Calculated properties

Calculations on hexagonal BeO (P6_3/m, hexagonal) with TPSS (remark: doubtful: it includes the strain energy of another functional's geometry) yield an energy difference ΔE with respect to the P42/mnm phase of 51.12 meV per atom. With WC, we obtain for cubic MgS (F-43m, cubic) (remark: doubtful: it includes the strain energy of another functional's geometry) an energy difference ΔE with respect to the P42/mnm phase of -34.41 meV per atom.